DFT results

crystal; space group; case; method; remark; result
GeS; P3m1; +2% biaxial strain in the (0001) plane, other dimensions held; LDA; doubtful: it relaxed to a cell whose proportions differ from the given one's by over 8%; "strain energy 6.074 meV per atom; average in-plane normal stress (+ tensile, − compressive) 2.183 GPa"
SnSi7; Cm; biaxially strained by +0.8% in the (001) plane; r²SCAN; -; "strain energy 1.552 meV per atom; average in-plane normal stress (+ tensile, − compressive) 1.415 GPa"
Au2Ga2Te3Se; C2; biaxially strained by -1.2% in the (001) plane; SevenNet-l3i5 (machine-learned potential); -; "strain energy 1.268 meV per atom; average in-plane normal stress (+ tensile, − compressive) -0.560 GPa"
cubic SrTiO3; -; +3.38% shear deformation between [110] and [001]; rigid-ion Morse (force field); -; "strain energy 5.421 meV per atom; shear stress τ 4.259 GPa"
antifluorite Sr2Si; -; biaxially strained by -0.8% in the (001) plane; r²SCAN; -; "strain energy 1.277 meV per atom; average in-plane normal stress (+ tensile, − compressive) -0.638 GPa"
B3 AlP; -; biaxially strained by -1.5% in the (111) plane; PBEsol; -; "strain energy 5.479 meV per atom; average in-plane normal stress (+ tensile, − compressive) -2.910 GPa"
HfGe2; Cmcm; biaxially strained by -0.75% in the (001) plane; PET-MAD-S 1.6 (machine-learned potential); -; "strain energy 1.162 meV per atom; average in-plane normal stress (+ tensile, − compressive) -1.383 GPa"
wurtzite AlN; P6_3mc; biaxially strained by -3.6% in the (10-10) plane; PBEsol+D3(BJ); -; "strain energy 34.38 meV per atom; average in-plane normal stress (+ tensile, − compressive) -14.77 GPa"
MgLaCu2; Fm-3m; +1.2% biaxial strain in the (111) plane; r²SCAN; doubtful; strain energy -0.517 meV per atom
AuSn2; Pnnm; biaxially strained by +1.5% in the (010) plane; HSE06; doubtful; strain energy 4.092 meV per atom
hcp Au; -; uniaxial [11-20] strain of +1%, laterally clamped; HSE06; doubtful: the k-mesh, or the interpolation on it, may be too coarse; "strain energy 0.545 meV per atom; longitudinal stress in uniaxial tension (+) or compression (−) 1.451 GPa"
GaB2P3; P3m1; biaxially strained by -1.6% in the (0001) plane; PBEsol; -; strain energy 5.263 meV per atom